DFT results

Compound; Symmetry; Functional; Result; lab value
zircon-type VYO4; -; r2SCAN, of the electrons alone, at long wavelengths; "birefringence 0.188; refractive index 1.991"; size of the birefringence 0.23 (tetragonal, single crystal, at 589 nm), refractive index 2.1 (tetragonal, single crystal, average index)
Fe5Si3(0001) surface; #193; r2SCAN meta-GGA; surface energy 1.84 J/m²; -
V8TiMg7O16; #2; HSE06 hybrid DFT; volume 9.7 Å³ per atom; -
CuPb15S48; #8; HSE06 hybrid DFT; theoretical band gap 1.03 eV; -
Ni2Dy5Sb; #140; r2SCAN+rVV10; bulk modulus 71 GPa; -
Co8Fe; #139; r2SCAN+rVV10; bulk modulus 212 GPa; -
Fe2Ni2Ga; R-3m; r2SCAN meta-GGA; bulk modulus 177 GPa; -
BeZn3S4; #121; r2SCAN+rVV10; "density 3.85 g/cm³; energy above competing phases 10 meV/atom; cohesive energy 3.67 eV/atom"; -
Heusler MnCo2Si; -; r2SCAN meta-GGA; "root-mean-square Fermi velocity 6.00 10⁵ m/s; plasma frequency along a 4.86 eV; plasma frequency along b 4.86 eV; plasma frequency along c 4.86 eV"; -
WZr2O6(13-2) surface; #12; r2SCAN+U+rVV10; surface energy 1.23 J/m²; -
L12 Rh3Ti; -; r2SCAN meta-GGA; "density 10.62 g/cm³; energy above competing phases -58 meV/atom; cohesive energy 5.92 eV/atom; states at Fermi level 0.83 per eV per atom"; density 10.51 g/cm³
211 MAX phase AlZr2C; -; DFT-LDA; net magnetic moment 0.00 μB per atom; -
TaZn2N3; #36; r2SCAN meta-GGA; "density 7.78 g/cm³; cohesive energy 4.90 eV/atom"; -
Ni8Tl7Na8SbF48(01-11) surface; #143; r2SCAN meta-GGA; surface energy 0.42 J/m²; -
Bi3NaO4Br2; #63; r2SCAN meta-GGA; formation energy -1.43 eV per atom; -
FeKP; #129; r2SCAN+rVV10; bulk modulus 15 GPa; -